Calculated properties

formula, case, method, remark, result
gaseous CaCl⁻, anion of: calcium monochloride, ωB97M-V//ωB97X-D3(BJ), -, ground-state spin multiplicity 1
"hydroxylated monoclinic ZrO2(-111), with 4.5 bridging OH per nm²", "reaction [C4H9S]* + HfCl4 → Cl* + [C4H9S]HfCl3 at a full inhibitor layer of butanethiol (bound by BuSH + OH* → C4H9S* + H2O; 3.0 per nm²), less one molecule per cell,, 1.33 nm² cell, gas at 10 Pa", transition-state theory on rev-vdW-DF2//r2SCAN+rVV10, "not checked against measurements; from a constrained structure, not a true saddle; the products lie above the transition state; the top may be a constrained point on the way into the layer; with estimated vibrations", log10 of the rate constant of the reaction from the adsorbed state in s⁻¹ (250 °C) -2.5
"Si(001)-(2×1):H surface, apart from the reacting sites", "reaction NH3(g) → NH2* + H* (dissociative adsorption) at neighbouring atoms of two dimers in one row (bare Si and bare Si), cell cross-section 2.36 nm² parallel to the surface", r2SCAN+rVV10, not checked against measurements, adsorption energy before reaction (negative if bound) -1.33 eV; reaction energy (from the separated reactants to the product) -2.51 eV
amorphous 1:1:4 indium-gallium-zinc oxide, "Zn atom (bonded to 4 O; 3.68 Å from the defect) at interstitial H (charge -1; as H on metal; nearest metals Zn at 1.7 Å, Zn at 1.7 Å, In at 2.8 Å, Ga at 3.0 Å and Zn at 3.4 Å)", r2SCAN meta-GGA, such values missed their lab check; a learned potential made the glass; usually not the lowest form at this charge, quadrupole coupling C_Q of ⁶⁷Zn -16.4 MHz; field-gradient asymmetry η 0.51